Calculated properties

## CH3CCC(CH3)O adsorbed on Al/Rh-terminated RhAl(110) precovered with 5.9 O per nm², 1.01 nm² cell
rev-vdW-DF2 results
remark: the surface itself rearranges
shortest bond from adsorbate C to surface Rh: 2.09 Å
shortest bond from adsorbate C to surface Al: 2.19 Å
shortest bond from adsorbate O to surface Al: 1.81 Å
longest C-C bond length within the adsorbate: 1.50 Å
C-O bond length within the adsorbate: 1.33 Å

## theta-Al2O3 (C2/m), Hf on Al's site next to N on O's site, charge -1, spin 1/2, on the Al site with 6 O at a mean 1.93 Å and the O site with 4 Al at a mean 1.93 Å, about Cs symmetry, nucleus: Al with 6 O at 1.83 to 2.02 Å, 4.44 Å from the atom with the most spin
HSE06 hybrid DFT results
remark: the isotropic part lacks core polarization
principal ²⁷Al hyperfine value (smallest in size): 37.2 MHz
principal ²⁷Al hyperfine value (middle in size): 37.4 MHz
principal ²⁷Al hyperfine value (largest in size): 42.3 MHz

## CdTe:I (F-43m, N_I = 4.5×10²⁰ cm⁻³, 3.12% of Te sites), periodic dopant array, charge state q = 0, cell fixed to the undoped r2SCAN+rVV10 lattice, no SOC
LAK on r2SCAN geometries results
remark: not checked against measurements
number of free electrons per dopant: 1

## Ge(111) surface whose outermost atoms are each bonded to one terminal H, ordered monolayer of the alkene C6H12 (Ge-H* + R-CH=CH2 → Ge-CH2CH2R*, R = butyl), surface density 3.61 molecules per nm², 1 in each cell
rev-vdW-DF2 results
remark: not checked against measurements
reaction energy per molecule (from the uncoated surface and the gas, negative if favourable): -1.58 eV
reaction energy per area (from the uncoated surface and the gas, negative if favourable): -5.7 eV/nm²